Simulation summary

r²SCAN with HSE06 band edges run on γ-bismuth tungstate, W on the Bi site, Wyckoff 4a (0.02, 0.58, 0.49), at the chemical potential limit that most favors the defect (remark: further charges may be stable) finished: formation energy with Fermi level at valence band top (charge +3) = -5.91 eV, formation energy with Fermi level at valence band top (charge +2) = -3.23 eV
r²SCAN with HSE06 band edges run on Rb2Na3ReO6 in C2/m, Rb on Na's site, site 2a at 0 0 0, in the growth that favours it most finished: formation energy with Fermi level at valence band top (charge 0) = 0.16 eV